Simulation summary

alpha-V₃S
functional: HSE06
calculated bandgap: 0.00 eV

GeSe [P6₃/mmc], external pressure of 2 GPa
functional: WC
average DOS within approximately ±0.2 eV of the Fermi level: 0.164 states/eV per atom
Fermi-surface average of v_F: 6.701 10⁵ m/s

Fe-Ni compound Fe₅Ni₂ [C2/m]
functional: r²SCAN
net magnetic moment μ: 2.16 μB/atom

mercury iodide (HgI) [F4̄3m], external pressure of 0.5 GPa
functional: r2SCAN+D3(BJ)
average DOS within approximately ±0.2 eV of the Fermi level: 0.796 states/eV per atom
Fermi-surface average of v_F: 3.706 10⁵ m/s
enthalpy difference with respect to the I4/mmm structure: 437.3 meV/atom